Computed values

Compound	Case	Method	Remark	Result
vacuum-separated ZrO2 (110) slab containing 5 cation planes and constructed from the cubic structure (space group Fm-3m)	uncovered surfaces, symmetry kept fixed	r²SCAN+rVV10	this method missed its lab check; keeps its phase only while its symmetry is held	Δd_1,2/d_bulk (cation layers counted from the surface, average of both surfaces) -19.3 %; Δd_2,3/d_bulk (cation layers counted from the surface, average of both surfaces) 7.7 %
antipolar Pbca HfO2 (001) slab in vacuum (6 cation layers)	indexed to lattice parameters 10.0, 5.2 and 5.0 Å, clean slab with relaxed in-plane lattice vectors, areas of the bulk-truncated slab	r²SCAN+rVV10	this method missed its lab check	Δd_1,2/d_bulk (cation layers counted from the surface, average of both surfaces) -9.9 %; Δd_2,3/d_bulk (cation layers counted from the surface, average of both surfaces) 2.1 %; Δd_3,4/d_bulk (cation layers counted from the surface, average of both surfaces) 0.0 %
substrate-free Hf0.5Zr0.5O2 film 12 cation layers thick, cut parallel to the (100) plane of the monoclinic P21/c crystal	alternating Hf and Zr planes, bare surfaces	r²SCAN+rVV10	this method missed its lab check	Δd_1,2/d_bulk (cation layers counted from the surface, average of both surfaces) -2.1 %; Δd_2,3/d_bulk (cation layers counted from the surface, average of both surfaces) 0.2 %; Δd_3,4/d_bulk (cation layers counted from the surface, average of both surfaces) -0.2 %; Δd_4,5/d_bulk (cation layers counted from the surface, average of both surfaces) 0.1 %; Δd_5,6/d_bulk (cation layers counted from the surface, average of both surfaces) 0.0 %; Δd_6,7/d_bulk (cation layers counted from the surface, average of both surfaces) 0.0 %